Calculated properties

Calculations on RuTl2Cl2Br4 (C2/m) with PBEsol+DMFT yield a largest lasting moment of a d shell in the paramagnet of 1.710 μB and a largest instantaneous moment of a d shell of 2.111 μB.
With DFT-HSE06, we obtain for HgAl2Po4 (I-4) a volume of 35.6 Å³/atom.
Calculations on NbSb6O12 (R-3) (lattice parameters set to NbBi6O12 values) with DFT-HSE06 yield a density of states within about 0.4 eV of the Fermi level of 0.294 states/eV per atom.
Calculations on Al3In4N7 (R3m) (lattice parameters set to Sc4Al3N7 values) with DFT-PBEsol yield an electron effective mass of 0.35 m_e.